Hf5Al11 (space group P4mm), Zn substituting for Al (site 2 of 7), 1 in 22 | SevenNet-l3i5 (machine-learned potential) | ΔE_sub: 0.11 eV
MoIr3 (space group P63/mmc), Cu_Mo, 1 in 6 | DFT-PBEsol | ΔE_sub: 1.67 eV
paramontroseite VO2 (space group Pnma), Nb substituting for V, 1 in 8 | DFT-r2SCAN | ΔE_sub: -0.97 eV
LaPtPdIn (space group P-6m2), Ni substituting for Pt, 1 in 8 | DFT-r2SCAN | ΔE_sub: 1.48 eV
In5AlP4Sb2 (space group P1), Ge_P (site 2 of 4), 1 in 8 | SevenNet-l3i5 (machine-learned potential) | ΔE_sub: 0.69 eV
InGa5PSb5 (space group P3m1), Si_Ga (site 1 of 5), 1 in 20 | r2SCAN+D3(BJ) (remark: doubtful: it includes the strain energy of another functional's geometry) | ΔE_sub: 1.34 eV
L12 CrNi3 (space group Pm-3m), Mn substituting for Cr, 1 in 8 | PET-OMat-S (machine-learned potential) | ΔE_sub: -0.54 eV
In5N3P2 (space group Cm), Pb_In (site 3 of 5), 1 in 15 | AM05 (remark: doubtful: it includes the strain energy of another functional's geometry) | ΔE_sub: 1.36 eV
CaNiO3 (space group R-3c), Y_Ca, 1 in 8 | DFT-HSE06 (remark: doubtful: it includes the strain energy of another functional's geometry) | ΔE_sub: -4.48 eV
Ca2AuAg (space group Fm-3m), Pb_Au, 1 in 8 | r2SCAN+SOC (remark: doubtful) | ΔE_sub: 0.08 eV
SrPt3 (space group C2/m), Au_Pt (site 2 of 3), 1 in 27 | DFT-PBEsol | ΔE_sub: -0.01 eV
Sc5Sn3 (space group P63/mcm), Ge_Sn, 1 in 12 | r2SCAN+SOC (remark: doubtful: it includes the strain energy of another functional's geometry) | ΔE_sub: -0.27 eV